At the r2SCAN+rVV10 level, a surface In atom (bonded to 5 O, and to O of the adsorbate; 0.9 Å below the adsorbate-free surface's top heavy atom) beside intact adsorbed acetic acid on bare bixbyite In2O3(111) (coverage 0.56 per nm²) (remark: at best metastable, as a reacted form is lower) shows a shortest bond length In-O of 2.14 Å, a longest bond length In-O of 2.41 Å and a bond length In-O (to the adsorbate) of 2.09 Å.